Calculated properties

r²SCAN gives YAuGa4 (Cmcm) an yttrium electric field gradient (Vzz) of 3.86 ×10²¹ V/m² and an EFG asymmetry parameter η at the Y site of 0.34.
r²SCAN predicts that MnZr3Se6 (R-3) has an elastic tensor component C15 of 6.1 GPa.
r²SCAN gives Y2Tc2O7 (Fd-3m) an n-type DOS effective mass of 6.5 m₀, a conduction-band effective DOS at room temperature of 4.1e+20 cm^-3, an energy separation to the next conduction band of the same spin of 0.00 eV, an effective mass of a hole (m*h) of 4.4 m₀, a hole DOS effective mass of 4.5 m₀ and a VB effective density of states at room temperature of 2.4e+20 cm^-3.
r²SCAN predicts that HgTiTeO6 (P-31c) has a me* in the ab plane of 0.37 m₀ and a conduction-band effective mass along c of 0.51 m₀.
r²SCAN gives MnAuAsO (P4/nmm) a formation enthalpy of -0.7 eV/atom.
r²SCAN + spin-orbit coupling predicts that LiHgAsCl6 (C2) has a spin-splitting energy ΔE (VB) of 40 meV and a conduction band spin-splitting energy of 39 meV.
r²SCAN gives Eu5Pt2 (C2/c) an elastic tensor component C44 of 22.6 GPa, an elastic tensor component C55 of 21.6 GPa, an elastic tensor component C66 of 9.8 GPa, an elastic tensor component C15 of 0.9 GPa, an elastic tensor component C25 of -1.2 GPa and an elastic tensor component C35 of -0.4 GPa.
r²SCAN predicts that HfNi12Zn2Ga (P4/mmm) has an elastic tensor component C11 of 269 GPa, an elastic tensor component C12 of 154 GPa, an elastic tensor component C13 of 167 GPa, an elastic tensor component C33 of 256 GPa, an elastic tensor component C44 of 130 GPa and an elastic tensor component C66 of 119 GPa.
r²SCAN gives Ti3Zn4 (R-3) a reflectivity at 450 nm of 52 %, a reflectivity at 550 nm of 53 %, a reflectivity at 633 nm of 55 % and a reflectivity at 650 nm of 55 %.
r²SCAN+rVV10 shifted to the HSE06 gap predicts that C14H10N2O4PtS4 (P-1) has a RI (long-wavelength limit) of 2.13, an ε∞ of 4.52, a RI at 589 nm of 2.26, a birefringence in the long-wavelength limit of 0.865, a birefringence Δn at 589 nm of 1.093 and a photon energy at which the direct absorption coefficient reaches 1 μm⁻¹ of 1.74 eV.
r²SCAN+rVV10 gives KBa4Cl10 (C2/m) a μ0M of 0.024 T.
r²SCAN+U+rVV10 gives MnMo2F12 (P-1) an elastic tensor component C44 of 16.5 GPa, an elastic tensor component C55 of 18.8 GPa, an elastic tensor component C66 of 10.7 GPa, an elastic tensor component C14 of -4.3 GPa, an elastic tensor component C15 of -4.3 GPa and an elastic tensor component C16 of 1.5 GPa.
r²SCAN+rVV10 gives C6H9ClINO (P2_1/c) a mean net atomic charge of C from Bader analysis of 0.00 e, a mean net atomic charge of H from Bader analysis of 0.34 e, a mean net atomic charge of O from Bader analysis of -1.24 e, a mean net atomic charge of N from Bader analysis of -1.22 e, a mean net atomic charge of I from Bader analysis of 0.15 e and a mean net atomic charge of Cl from Bader analysis of -0.75 e.
r²SCAN+rVV10 shifted to the HSE06 gap predicts that Cs3SnPS7 (P-1) has a refractive index at 589 nm for light polarized at 13° to a of 2.06, a refractive index at 589 nm at 41° to the c axis of 2.12 and a refractive index at 589 nm at 50° to the c axis of 2.27.
r²SCAN gives MgNbCoIr (F-43m) an average volume per atom of 15 Å³ per atom.
r²SCAN gives Ba2SrRuO6 (I4/m) a net spin moment of 0.2 μ_B/atom.
r²SCAN+rVV10 gives Sn3Se2S2 (C2/m) a mean net atomic charge of Sn from Bader analysis of 1.15 e, a mean net atomic charge of Se from Bader analysis of -0.79 e and a mean net atomic charge of S from Bader analysis of -0.94 e.
r²SCAN gives La3Au3Si2 (Cmcm) a formation enthalpy of -0.9 eV/atom.
r²SCAN+rVV10 predicts that C16H15N2O3P (P-1) has a valence-band separation Ev1 − Ev2 of 0.00 eV.
r²SCAN predicts that LaYO3 (lanthanum yttriate) (C2) has a valence-band separation Ev1 − Ev2 of 0.02 eV.
r²SCAN gives Ti8MnGa2 (Immm) a net spin moment of 0.0 μ_B/atom.
r²SCAN+rVV10 predicts that K2CdNpSe4 (P2/m) has an average volume per atom of 28 Å³ per atom.
r²SCAN predicts that Ta2AuZn (Cmm2) has a formation enthalpy of -0.1 eV/atom.
r²SCAN+U predicts that Ba2NiTeO6 (R-3m) has a max. atomic-sphere spin moment ms of 1.68 μB.
r²SCAN+rVV10 predicts that Ca3Cu2Sn2P4 (P-3m1) has a DOS(EF) of 0.044 per eV per atom.
r²SCAN predicts that Sr10(AsO4)6S (P-3) has a number of 3p electrons per sulfur atom in filled states of 5.4 and a normalized first moment of the occupied S 3p projected density of states about the VBM of -0.19 eV.
r²SCAN+U+rVV10 gives CaCo2Mn4O12 (P1) a μ0M of 0.68 T.
r²SCAN+rVV10 gives C18H14ClNO4 (P-1) an average Bader volume of C of 9.3 Å³, an average Bader volume of H of 6.0 Å³, an average Bader volume of O of 16.4 Å³, an average Bader volume of N of 11.7 Å³ and an average Bader volume of Cl of 30.5 Å³.
r²SCAN predicts that RbBeUS4 (P21/m) has a mean net atomic charge of Rb from Bader analysis of 0.85 e, a mean net atomic charge of Be from Bader analysis of 1.67 e, a mean net atomic charge of U from Bader analysis of 2.21 e and a mean net atomic charge of S from Bader analysis of -1.18 e.
r²SCAN+rVV10 gives Y4InS2 (Cmcm) a magnitude of the S quadrupole coupling constant of 1.97 MHz and a highest zero-field quadrupole resonance frequency of the S nuclei of 1.08 MHz.
HSE06 gives CsRa2Ni2F9 (R3m) a computed E_gap of 6.4 eV.
r²SCAN predicts that LaZn2 (Imma) has a plasma frequency of 3.69 eV, a vF,rms of 3.58 ×10⁵ m/s, a ρ0 × λ of 14.2 ×10⁻¹⁶ Ω m², a minimum plasma energy ħω_p of 3.64 eV, a maximum Drude plasma frequency of 3.74 eV and a resistivity scaling figure of merit ρλ for the best axis of 13.3 ×10⁻¹⁶ Ω m².